First-principles data

Ti₂CuSi₂ (C2/m, no. 12) / r²SCAN / density of states at the Fermi energy: 0.51 per eV per atom
La₂ScAg₃Sn₄ (P4̄m2, no. 115) / r²SCAN / density of states at the Fermi energy: 0.23 per eV per atom
Sc6GeSe5 (C2/m) / r²SCAN / density of states at the Fermi energy: 0.51 per eV per atom
MnCu2Zn6 (C2/m) / r²SCAN / density of states at the Fermi energy: 0.32 per eV per atom
Sc₄CuGa (Cm, no. 8) / r²SCAN / density of states at the Fermi energy: 0.51 per eV per atom
Sc₆Zn₂CO (Fm3̄m, no. 225) / r²SCAN / density of states at the Fermi energy: 0.24 per eV per atom
MgZn2-type DyRe₂ / r²SCAN / density of states at the Fermi energy: 0.72 per eV per atom
Sc₃Ni₂Au (P4/mmm, no. 123) / r²SCAN / density of states at the Fermi energy: 0.69 per eV per atom
Pa₂Os₃Si (R3̄m, no. 166) / r²SCAN / density of states at the Fermi energy: 1.00 per eV per atom
MoMn4Al (F-43m) / r²SCAN / density of states at the Fermi energy: 0.63 per eV per atom
La2PdAu (P21/m) / r²SCAN / density of states at the Fermi energy: 0.90 per eV per atom
Ta₃VRu₄ (Pmmm, no. 47) / r²SCAN / density of states at the Fermi energy: 0.66 per eV per atom
Ca₂Pd₂Sn (Fdd2, no. 43) / r²SCAN / density of states at the Fermi energy: 0.20 per eV per atom
LaNi₃ (R3̄m, no. 166) / r²SCAN / density of states at the Fermi energy: 0.97 per eV per atom
Y₇RuI₁₂ (R3̄, no. 148) / r2SCAN+rVV10 / density of states at the Fermi energy: 0.25 per eV per atom
VCo3Zn2 (Cmmm) / r²SCAN / density of states at the Fermi energy: 0.36 per eV per atom
Y4MgIn3 (I4/mmm) / r²SCAN / density of states at the Fermi energy: 0.53 per eV per atom
La₄SiSbN (Cmcm, no. 63) / r2SCAN+rVV10 / density of states at the Fermi energy: 0.55 per eV per atom
PtAl₂ (Pnma, no. 62) / r²SCAN / density of states at the Fermi energy: 0.27 per eV per atom
Ba₂AlSb₂ (Ibam, no. 72) / r2SCAN+rVV10 / density of states at the Fermi energy: 0.56 per eV per atom
Hf₂Ni₄AlSi₃ (P4̄m2, no. 115) / r²SCAN / density of states at the Fermi energy: 0.48 per eV per atom
ScNi₃P₂ (C2/m, no. 12) / r²SCAN / density of states at the Fermi energy: 0.49 per eV per atom
La₂ZnGa₇ (P4̄m2, no. 115) / r²SCAN / density of states at the Fermi energy: 0.27 per eV per atom
Pd₈Sn₂Sb (C2/m, no. 12) / r²SCAN / density of states at the Fermi energy: 0.39 per eV per atom